Simulation summary

Task: estimate the SevenNet-0 (machine-learned potential) result for the (110) facet of Ru2ZrSc [Fm-3m, No. 225] (thickness t = 9.0 Å).
Answer: surface energy 1.67 J/m²

Q: What does PBEsol give for the (010) surface of InGaPAs [Pmm2] (18.3 Å film)?
A: The surface energy is 0.66 J/m².

Q: What does r2SCAN give for the (10-10) surface of TiNbMo4Ru2 [R-3m] (5.1 Å film)?
A: The surface energy is 2.44 J/m².

Q: What does r2SCAN give for the (001) facet of Pd2Co [C2/m, No. 12] (thickness t = 11.9 Å)?
A: The surface energy is 1.40 J/m².

Q: What does r2SCAN+rVV10 give for the (001) facet of In6NiRh5 [P2/m, No. 10] (thickness t = 13.7 Å)?
A: The surface energy is 1.43 J/m².

Task: estimate the PET-MAD-S 1.6 (machine-learned potential) result for the (100) facet of Ru5Ta2As [Pbam, No. 55] (thickness t = 13.5 Å).
Answer: surface energy 2.72 J/m²

Task: estimate the PBEsol result for the (10-10) facet of AuZr3Hf3Sb2 [P-62m, No. 189] (thickness t = 6.7 Å).
Answer: surface energy 1.86 J/m²

Task: estimate the TM result for the (110) surface of HfPdCuIn [F-43m] (6.8 Å film) (remark: doubtful: it includes the strain energy of another functional's geometry).
Answer: surface energy 1.92 J/m²